Compound  Case  Theory  Remark  Result
gaseous SiMe3(NiPr2)  name: (diisopropylamino)trimethylsilane  G0W0@ωB97X-D3(BJ)//ωB97X-D3(BJ)  not checked against measurements  ionization energy of occupied level 18, counted from the highest, degenerate levels grouped 21.9 eV; ionization energy of occupied level 19, counted from the highest, degenerate levels grouped 22.5 eV; ionization energy of occupied level 20, counted from the highest, degenerate levels grouped 23.3 eV; ionization energy of occupied level 21, counted from the highest, degenerate levels grouped 24.8 eV; ionization energy of occupied level 22, counted from the highest, degenerate levels grouped 27.5 eV
gaseous SiPhCl3  name: trichloro(phenyl)silane  G0W0@ωB97X-D3(BJ)//ωB97X-D3(BJ)  not checked against measurements  ionization energy of occupied level 18, counted from the highest, degenerate levels grouped 23.9 eV; ionization energy of occupied level 19, counted from the highest, degenerate levels grouped 25.3 eV; ionization energy of occupied level 20, counted from the highest, degenerate levels grouped 26.3 eV; ionization energy of occupied level 21, counted from the highest, degenerate levels grouped 26.8 eV